Calculated properties

MgAl2Se4 spinel
functional: TASK
calculated smallest direct gap: 3.272 eV

trigonal SrOs2O6 (P-31m)
functional: MACE-MPA-0 (machine-learned potential)
formation energy: -1.67 eV/atom

monoclinic SrCaBi4O8 (Cm), +2.4% biaxial strain in the (100) plane
functional: optB88-vdW
calculated band gap: 2.60 eV

orthorhombic MgCd3Te4 (Pmm2)
functional: DD-r²SCANH
calculated band gap: 2.30 eV

AgAlS2 (P3m1), +1.12% shear strain between [0001] and [11-20]
functional: vdW-DF3-opt2
energy relative to the unstrained cell: 0.056 meV/atom
shear stress: 0.195 GPa

LaAu2Al (R-3m)
functional: PBEsol
lowest optical phonon at the zone centre (negative if imaginary): 80.65 cm⁻¹

tetragonal Ir4Ga3Ge (P4/mmm)
functional: PBEsol
lowest optical phonon at the zone centre (negative if imaginary): 44.63 cm⁻¹
resistivity from phonons at 300 K (in the basal plane): 13.48 μΩ cm
resistivity from phonons at 300 K (along c): 11.71 μΩ cm
electron-phonon coupling constant λ: 0.692
electrons' mean free path at 300 K: 11.41 nm

Hg3Se2Te (P3m1)
functional: r²SCAN-L
formation energy: -0.14 eV/atom

orthorhombic CaZnO2 (Cmcm)
functional: PBEsol
remark: without LO-TO splitting
highest zone-center phonon frequency: 622 cm-1

rhombohedral KMg4Sb3 (R-3m), +1% biaxial strain in the (0001) plane
functional: GW (G0W0@r²SCAN)
calculated smallest direct gap: 1.697 eV

BaLaCoO4 (I4mm)
functional: optB88-vdW
calculated band gap: 0.00 eV

tetragonal In2Al5Sb7 (I-4m2)
functional: rMS-RPBEl
remark: doubtful
mean electron effective mass: 0.17 m_e

cubic MnCo (Pm-3m), +3.6% biaxial strain in the (110) plane
functional: optB88-vdW
calculated band gap: 0.00 eV

rhombohedral InBiTe2 (R3m)
functional: LDA
volume: 32.3 Å³/atom

tetragonal MgZr3 (I4/mmm), +1.5% biaxial strain in the (001) plane, other dimensions held
functional: r²SCAN+D3(BJ)
remark: doubtful
mean Fermi velocity: 2.384 10⁵ m/s

tetragonal CaRu2P2 (I4/mmm)
functional: PBEsol
volume: 15.7 Å³/atom